Calculated properties

amorphous InGaZnO4, Ga atom (neighbours O at 1.83, 1.85, 1.86 and 1.87 Å; nearest metal Zn at 2.88 Å; 3.97 Å from the defect) at interstitial H (charge +1; as a hydroxyl; nearest metals In at 2.6 Å, Ga at 2.7 Å, Zn at 2.7 Å, Zn at 2.8 Å and Ga at 3.0 Å) | r2SCAN (remark: not checked against measurements; a learned potential made the glass; without the cell's charged background, about 0.2 eV higher per unit of positive charge; with the core hole its sign may differ) | initial-state Ga 1s binding-energy shift (relative to its element's mean in the defect-free film): -0.21 eV | initial-state Ga 1s binding-energy shift (relative to the same atom without the defect): 0.23 eV